Calculated properties

compound & functional & remark & ground-state charge for electron chemical potential at midgap [e] & most positive thermodynamically stable charge [e] & lowest accessible stable charge state q [e] \\
\hline
Nb on W's site beside an adatom of H in free-standing monolayer 2H-WS2 & HSE06 & a charge is only barely stable & 0.00 & 0.00 & -1 \\